CuBiHfS4 [Imma], V_{Hf} (q = 0) defect, 28-atom cell, from the pure elements | DFT-r2SCAN | defect formation energy 7.7 eV
Ca2Rh3Ni [R-3m], C_{i} (q = 0) defect, 24-atom cell, from the pure elements | DFT-PBEsol (remark: doubtful: the cell, or its vacuum, may be too small for this result) | defect formation energy 0.5 eV
Ag2SnGeBr6 [R3], neutral Ge vacancy, 40-atom cell, from the pure elements | DFT-PBEsol | defect formation energy 1.4 eV
Nb12Pd3In [Pmmm], V_{Nb} (q = 0) defect (site 5 of 5), 32-atom cell, from the pure elements | mBEEF (remark: doubtful: it includes the strain energy of another functional's geometry) | defect formation energy 2.4 eV
ScPt12Sn3 [P4/mmm], H_{i} (q = 0) defect, 32-atom cell, from the pure elements | r2SCAN+D3(BJ) (remark: doubtful: it includes the strain energy of another functional's geometry) | defect formation energy 0.4 eV
ordered Mg0.5Zn0.5Ga2O4 [C2/m], O_{i} (q = 0) defect, 28-atom cell, from the pure elements | SOGGA (remark: doubtful: it includes the strain energy of another functional's geometry) | defect formation energy 2.3 eV
MgRuAs [P-62m], V_{As} (q = 0) defect (next to 3 Mg and 6 Ru), 54-atom cell, from the pure elements | DFT-PBEsol | defect formation energy 2.8 eV
MoCuAl2 [Cmmm], neutral Al-on-Mo antisite, 32-atom cell, from the pure elements | DFT (LDA) (remark: doubtful: it includes the strain energy of another functional's geometry) | defect formation energy 0.1 eV
Ge3SSeTe [P1], Te_{Se} (q = 0) defect (3-fold site), 36-atom cell, from the pure elements | DFT-r2SCAN | defect formation energy 0.3 eV
MgGa12 [Im-3], neutral Ga interstitial, 26-atom cell, Mg-rich | DFT-PBEsol | defect formation energy 0.8 eV
La2MnRh4Ge3 [P-4m2], neutral C interstitial, 30-atom cell, from the pure elements | PET-OMat-S (machine-learned potential) (remark: not the ground state) | defect formation energy 1.5 eV
Ti2IrAl3 [P63/mmc], neutral Ti vacancy, 36-atom cell, from the pure elements | r2SCAN+D3(BJ)-ATM | defect formation energy 3.2 eV
Cr6AlP [Pm-3], Cr_{Al} (q = 0) defect, 32-atom cell, from the pure elements | DFT-HSE06 (remark: doubtful: it includes the strain energy of another functional's geometry) | defect formation energy 2.5 eV
V2OF4 [P-1], Vac_{O} (q = 0) defect, 28-atom cell, from the pure elements | DFT-PBEsol (remark: doubtful: it relaxed to a cell whose proportions differ from the given one's by over 8%) | defect formation energy 5.6 eV
ordered In0.5Ga0.5S0.25Se0.75 [P3m1], V_{Ga} (q = 0) defect (site 2 of 4), 48-atom cell, from the pure elements | DFT (LDA) (remark: doubtful: it includes the strain energy of another functional's geometry) | defect formation energy 2.4 eV
ordered SnS0.2Te0.8 [C2/m], O_{i} (q = 0) defect, 30-atom cell, from the pure elements | SCAN+rVV10 (remark: doubtful: it includes the strain energy of another functional's geometry) | defect formation energy -1.4 eV
Ga5As3Sb2 [I-4m2], neutral Ga-on-As antisite (site 1 of 2), 30-atom cell, from the pure elements | DFT-HSE06 (remark: doubtful: it includes the strain energy of another functional's geometry) | defect formation energy 2.4 eV
SrMg4In8 [C2/m], In_{Mg} (q = 0) defect, 26-atom cell, from the pure elements | DFT-HSE06 (remark: doubtful: it includes the strain energy of another functional's geometry) | defect formation energy 0.4 eV
Ti3CuZn2 [P4/mmm], H_{i} (q = 0) defect, 24-atom cell, from the pure elements | optPBE-vdW (remark: doubtful: it includes the strain energy of another functional's geometry) | defect formation energy -0.3 eV
HfZr3O8 [C222], neutral Zr vacancy (site 1 of 2), 36-atom cell, from the pure elements | MACE-MPA-0 (machine-learned potential) | defect formation energy 15.1 eV
LaF2I [R-3m], V_{F} (q = 0) defect (6-fold site), 32-atom cell, from the pure elements | SevenNet-0+D3(BJ) (machine-learned potential) | defect formation energy 5.6 eV
ScNb2Si2 [P4/mbm], neutral Si vacancy, 30-atom cell, from the pure elements | DFT-r2SCAN | defect formation energy 3.8 eV
Ru3PtPd2Si3 [Pm], neutral Pt vacancy, 36-atom cell, from the pure elements | DFT-r2SCAN | defect formation energy 1.7 eV
Ge2Si [P-3m1], V_{Ge} (q = 0) defect (next to 3 Ge and 1 Si), 24-atom cell, Ge-rich | MACE-MPA-0 (machine-learned potential) | defect formation energy 2.0 eV
CaAuF4 [I4/mcm], neutral F vacancy, 24-atom cell, from the pure elements | DFT-HSE06 (remark: doubtful: it includes the strain energy of another functional's geometry) | defect formation energy 1.7 eV
ordered In0.375Ga0.5Al0.125As [Cm], In_{i} (q = 0) defect, 32-atom cell, from the pure elements | DFT-r2SCAN (remark: doubtful) | defect formation energy 3.2 eV
Sc4PdCu2Ga [R-3m], V_{Cu} (q = 0) defect, 32-atom cell, from the pure elements | DFT-HSE06 (remark: doubtful: it includes the strain energy of another functional's geometry) | defect formation energy 1.0 eV
Ti3Co [Cmcm], neutral O interstitial, 24-atom cell, Co-rich | r2SCAN+rVV10 | defect formation energy -3.9 eV
SrCa2Au [P4/mmm], neutral Ca vacancy, 32-atom cell, from the pure elements | DFT-PBEsol | defect formation energy 1.5 eV
In5Al2As7 [I-4m2], V_{As} (q = 0) defect (site 3 of 4), 28-atom cell, from the pure elements | PET-OMat-S (machine-learned potential) | defect formation energy 2.6 eV
Sr4AuN2I [R-3m], neutral Au vacancy, 32-atom cell, from the pure elements | PET-OMat-S (machine-learned potential) | defect formation energy 0.7 eV
TaNb14Sn [P4/mmm], neutral Nb vacancy (site 4 of 5), 32-atom cell, from the pure elements | DFT-PBEsol | defect formation energy 2.5 eV